Simulation summary

Q: What does r²SCAN on HSE06 geometries give for Ir at the Zr position in monoclinic O2Zr (space group P21/c) (charge +1, spin 1, about C1 symmetry, nucleus: Zr with 7 O at 2.04 to 2.39 Å, 3.37 Å from the atom with the most spin) (remark: hardly checked against measurements for such a metal; the ground state is unsure; the isotropic part lacks core polarization; in a test radical the isotropic part was over 25% off the all-electron value)?
A: The b(⁹¹Zr) (axial hf coupling, A∥ = a + 2b) is -1.07 MHz.